| crystal | case | functional | remark | result |
|---|---|---|---|---|
| amorphous Al2O3 with 7.2 F per nm² | reaction Hf(OtBu)4 → Hf(OtBu)3* + OtBu* (Hf(OtBu)4 = tetrakis(tert-butoxo)hafnium), 2.22 nm² cell | optB88-vdW//r2SCAN+rVV10 | r2SCAN+rVV10 missed its lab check on barriers; a higher saddle may lie on the way; an unconfirmed saddle; one patch of a glass that a learned potential made; the slab has a lower form | TS energy relative to separated reactants -2.62 eV |
| a-HfO2 with a surface OH coverage of 6.7 per nm² | reaction [C6H5N]H* + Y(MeCp)3 → [C6H5N]Y(MeCp)2* + MeCpH (Y(MeCp)3 = tris(methylcyclopentadienyl)yttrium) at a full inhibitor layer of aniline (bound by aniline + OH* → C6H6N* + H2O; 4.2 per nm²), less one molecule per cell,, A = 1.19 nm² per cell | HSE06-D3(BJ)//r2SCAN+rVV10 | not checked against measurements; an unconfirmed saddle; one patch of a glass that a learned potential made | TS energy relative to separated reactants 1.48 eV; activation barrier from the adsorbed state 2.50 eV |
| native oxide of Co metal (wurtzite CoO(0001) model, 5.7 bridging OH groups per nm²) | reaction Ru(acac)2(CO)2 → RuC12H14O6* (in which the surface's O-H bond parts; Ru(acac)2(CO)2 = bis(acetylacetonato)dicarbonylruthenium), A = 1.40 nm² per cell | optB88-vdW//r2SCAN+rVV10 | r2SCAN+rVV10 missed its lab check on barriers; this method nearly closes the oxide's gap | TS energy relative to separated reactants -0.26 eV |
| clean (111) facet of Cu | reaction HfCl4 → HfCl3* + Cl* at a full inhibitor layer of octylphosphonic acid (bound by OctPO3H2 → PC8H18O3* + ½ H2; 5.4 per nm²), less one molecule per cell,, A = 1.48 nm² per cell | r2SCAN+rVV10 | not checked against measurements; from a constrained structure, not a true saddle; the inhibitors move aside, over an unknown barrier; the reference layer relaxed to a lower form; the top may be a constrained point on the way into the layer | TS energy relative to separated reactants 1.02 eV; inhibitor-induced shift in transition-state energy (inhibited minus uninhibited surface, each at its best site) 2.14 eV |
| bare W(110) | reaction HfCp(NMe2)3 → C11H22HfN3* + H* (by C-H scission; HfCp(NMe2)3 = (cyclopentadienyl)tris(dimethylamido)hafnium) at a full inhibitor layer of 1-octanethiol (bound by OctSH → C8H17S* + ½ H2; 6.1 per nm²), 1.48 nm² cell | optB88-vdW//r2SCAN+rVV10 | not checked against measurements; from a constrained structure, not a true saddle; the inhibitors move aside, over an unknown barrier | TS energy relative to separated reactants 13.72 eV; activation barrier from the adsorbed state 14.42 eV; inhibitor-induced shift in transition-state energy (inhibited minus uninhibited surface, each at its best site) 16.24 eV |
| bare NiSi(010), in the setting Pnma, whose b is the shortest axis | reaction Ru(EtCp)2 → C14H17Ru* + H* (by C-H scission; Ru(EtCp)2 = bis(ethylcyclopentadienyl)ruthenium) at a full inhibitor layer of aniline (bound by aniline → C6H6N* + H*; 2.7 per nm²), 1.13 nm² cell | optB88-vdW//r2SCAN+rVV10 | not checked against measurements; from a constrained structure, not a true saddle; the slab has a lower form; the top may be a constrained point on the way into the layer | TS energy relative to separated reactants 0.64 eV; inhibitor-induced shift in transition-state energy (inhibited minus uninhibited surface, each at its best site) 1.61 eV |
| TiN(111), with a full layer of O in the places of the next N, and H on one O in three, carrying the product of O-H* + MoOCl4 → O-MoOCl3* + HCl | reaction MoOCl3* + H2 → MoHOCl2* + HCl, 0.93 nm² cell | RPBE//r2SCAN+rVV10 | not checked against measurements; the precursor's own reaction is doubtful; the reference surface relaxed to a lower form | TS energy relative to separated reactants 1.19 eV; reaction energy before product desorption, relative to the separated reactants 0.57 eV; ΔE, separated reactants → separated products 0.64 eV; reaction energy for desorption of the gaseous product 0.07 eV |
| a-Si3N4 with 4.3 NH2/nm² and 4.3 NH/nm² | reaction [C8H17O3P]H* + Hf(NMe2)4 → [C8H17O3P]Hf(NMe2)3* + HNMe2 (Hf(NMe2)4 = tetrakis(dimethylamido)hafnium) at a full inhibitor layer of octylphosphonic acid (bound by OctPO3H2 + NH2* → PC8H18O3* + NH3; 4.3 per nm²), less one molecule per cell,, A = 1.16 nm² per cell | rev-vdW-DF2//r2SCAN+rVV10 | not checked against measurements; from a constrained structure, not a true saddle; its edge-sharing tetrahedra may be unusually reactive; one patch of a glass that a learned potential made; the reference layer relaxed to a lower form; the slab has a lower form | TS energy relative to separated reactants 0.83 eV; activation barrier from the adsorbed state 1.44 eV |
| clean (110) facet of Mo | reaction [C4H9S]* + Si(NCO)4 → NCO* + [C4H9S]Si(NCO)3 at a full inhibitor layer of butanethiol (bound by BuSH → C4H9S* + ½ H2; 5.9 per nm²), less one molecule per cell,, A = 1.54 nm² per cell | rev-vdW-DF2//r2SCAN+rVV10 | not checked against measurements; from a constrained structure, not a true saddle; the top may be a constrained point on the way into the layer | TS energy relative to separated reactants 1.20 eV |
| clean (0001) facet of Ru | reaction Hf(NMe2)4 → C8H23HfN4* + H* (by C-H scission; Hf(NMe2)4 = tetrakis(dimethylamido)hafnium) at a full inhibitor layer of pentanenitrile (bound by BuCN → C5H8N* + ½ H2; 2.5 per nm²), less one molecule per cell,, A = 1.57 nm² per cell | rev-vdW-DF2//r2SCAN+rVV10 | not checked against measurements; a higher saddle may lie on the way; an unconfirmed saddle | TS energy relative to separated reactants -1.34 eV; activation barrier from the adsorbed state 0.26 eV; inhibitor-induced shift in transition-state energy (inhibited minus uninhibited surface, each at its best site) 1.50 eV |
| a-SiO2 with a surface OH coverage of 4.1 per nm² | reaction O-H* + Ir(acac)3 → O-Ir(acac)2* + Hacac (Ir(acac)3 = tris(acetylacetonato)iridium) at a full inhibitor layer of (dimethylamino)trimethylsilane (bound by SiMe3(NMe2) + H* → SiC3H9* + C2H7N; 2.8 per nm²), less one molecule per cell,, A = 1.45 nm² per cell | ωB97M-V//r2SCAN+rVV10 | not checked against measurements; from a constrained structure, not a true saddle; one patch of a glass that a learned potential made; the slab has a lower form; the top may be a constrained point on the way into the layer | TS energy relative to separated reactants 0.25 eV |
| bare Co(0001) | reaction CoCp2 → Co(C5H5)* + C5H5* (CoCp2 = bis(cyclopentadienyl)cobalt) at a full inhibitor layer of butanethiol (bound by BuSH → C4H9S* + ½ H2; 6.1 per nm²), less one molecule per cell,, 1.47 nm² cell | rev-vdW-DF2//r2SCAN+rVV10 | not checked against measurements; a surface atom is drawn up, over an unknown barrier; from a constrained structure, not a true saddle; the inhibitors move aside, over an unknown barrier | TS energy relative to separated reactants 4.15 eV; inhibitor-induced shift in transition-state energy (inhibited minus uninhibited surface, each at its best site) 5.01 eV |
| bare NiAl(110) | reaction [C4H9S]* + MoCl5 → Cl* + [C4H9S]MoCl4 at a full inhibitor layer of butanethiol (bound by BuSH → C4H9S* + ½ H2; 6.5 per nm²), less one molecule per cell,, 0.92 nm² cell | optB88-vdW//r2SCAN+rVV10 | not checked against measurements; a lower path may exist; from a constrained structure, not a true saddle; the reference layer relaxed to a lower form; the top may be a constrained point on the way into the layer | TS energy relative to separated reactants -0.12 eV |
| hydroxylated monoclinic ZrO2(-111), with 4.5 bridging OH per nm² | reaction Zr(NMe2)4 → Zr(NMe2)4* (between the inhibitors; Zr(NMe2)4 = tetrakis(dimethylamido)zirconium) at a full inhibitor layer of butanethiol (bound by BuSH + OH* → C4H9S* + H2O; 3.0 per nm²), less one molecule per cell,, 1.33 nm² cell | ωB97M-V//r2SCAN+rVV10 | not checked against measurements; a lower path may exist; the top may be a constrained point on the way into the layer | TS energy relative to separated reactants -1.06 eV; activation barrier from the adsorbed state 0.80 eV |
| hydroxyl-covered wurtzite ZnO(0001) (bridging OH coverage 5.6 nm⁻²) | reaction [C4H9S]* + HfCl4 → Cl* + [C4H9S]HfCl3* at a full inhibitor layer of butanethiol (bound by BuSH + OH* → C4H9S* + H2O; 5.5 per nm²), A = 1.44 nm² per cell | rev-vdW-DF2//r2SCAN+rVV10 | not checked against measurements; the polar slab has an unscreened field; the top may be a constrained point on the way into the layer; the top of the way in, as none of the reaction's own was located | TS energy relative to separated reactants 2.20 eV |
| uncovered cubic TaN(100) in a distorted form | reaction Ru(dmbd)(CO)3 → Ru(dmbd)(CO)2* + CO* (Ru(dmbd)(CO)3 = tricarbonyl(2,3-dimethylbutadiene)ruthenium), A = 1.54 nm² per cell | r2SCAN+rVV10 | this method missed its lab check on barriers; a lower path may exist; a structure isn't fully relaxed; an unconfirmed saddle; the ideal slab's distortion is peculiar to this cell | TS energy relative to separated reactants -2.49 eV |